| Crystal | Symmetry | System | Theory | Remark | Result |
|---|---|---|---|---|---|
| cubic Cs2LiYI6 | Fm-3m | +2% strain applied along the [110] axis | MS-PBEl | - | energy relative to the unstrained structure 0.806 meV per atom; σ_uniaxial (tensile > 0) 0.242 GPa |
| monoclinic Ba2UP2O10 | C2/m | biaxial ε∥ = +0.75%, (100) plane | r2SCAN | - | energy relative to the unstrained structure 0.466 meV per atom; ⟨σ∥⟩ (tension positive) 0.649 GPa |
| BiAs2Te3 | P-3m1 | +2.4% shear strain between [1-100] and [0001] | rev-vdW-DF2 | - | energy relative to the unstrained structure 2.087 meV per atom; shear stress σs 0.962 GPa |
| cubic Sc3AlO | Pm-3m | biaxial ε∥ = -1.5%, (111) plane | MACE-MPA-0 (machine-learned potential) | - | energy relative to the unstrained structure 5.236 meV per atom; ⟨σ∥⟩ (tension positive) -3.373 GPa |
| hexagonal LiYbCd | P-6m2 | -4.5% strain applied along the [11-20] axis | SevenNet-l3i5 (machine-learned potential) | - | energy relative to the unstrained structure 5.841 meV per atom; σ_uniaxial (tensile > 0) -1.444 GPa |
| Ti2AlN MAX phase | - | biaxial ε∥ = +0.75%, (11-20) plane | MACE-MPA-0 (machine-learned potential) | - | energy relative to the unstrained structure 1.690 meV per atom; ⟨σ∥⟩ (tension positive) 2.692 GPa |
| orthorhombic barium cuprate | Cmmm | -0.8% strain applied along the [010] axis | WC | - | energy relative to the unstrained structure 0.643 meV per atom; σ_uniaxial (tensile > 0) -1.732 GPa |
| tetragonal TiMn2Fe5 | I4/mmm | biaxial ε∥ = -3%, (001) plane | SevenNet-l3i5 (machine-learned potential) | - | energy relative to the unstrained structure 19.77 meV per atom; ⟨σ∥⟩ (tension positive) -11.01 GPa |
| monoclinic RhCo6 | C2/m | biaxial ε∥ = +1%, (001) plane | PET-OMat-S (machine-learned potential) | - | energy relative to the unstrained structure 2.404 meV per atom; ⟨σ∥⟩ (tension positive) 3.383 GPa |
| cubic Sc4C3 | I-43d | biaxial ε∥ = -0.8%, (110) plane | PBEsol | - | energy relative to the unstrained structure 1.351 meV per atom; ⟨σ∥⟩ (tension positive) -2.049 GPa |
| L10 CoPt | P4/mmm | biaxial ε∥ = +4.5%, (001) plane | MACE-MPA-0 (machine-learned potential) | - | energy relative to the unstrained structure 42.42 meV per atom; ⟨σ∥⟩ (tension positive) 10.21 GPa |
| orthorhombic SnGe | Amm2 | under uniaxial strain of -1.5% in the [100] direction, other dimensions fixed | PET-OMAD-S (machine-learned potential) | - | energy relative to the unstrained structure 1.037 meV per atom; σ_uniaxial (tensile > 0) -0.944 GPa |
| Pb3Sn2SSe4 | R3m | -4.5% biaxial strain in the (0001) plane | r2SCAN | - | energy relative to the unstrained structure 29.15 meV per atom; ⟨σ∥⟩ (tension positive) -3.697 GPa |
| monoclinic indium oxide | C2/m | biaxial ε∥ = +3%, (001) plane | MACE-MPA-0 (machine-learned potential) | - | energy relative to the unstrained structure 6.780 meV per atom; ⟨σ∥⟩ (tension positive) 2.485 GPa |
| triclinic Ag4Tl4S6TeSe | P1 | +1.2% strain applied along the [001] axis | PBEsol | - | energy relative to the unstrained structure 0.468 meV per atom; σ_uniaxial (tensile > 0) 0.490 GPa |
| TaZn7 | Fm-3m | +3% uniaxial strain along [111] | r2SCAN | doubtful | energy relative to the unstrained structure 6.008 meV per atom |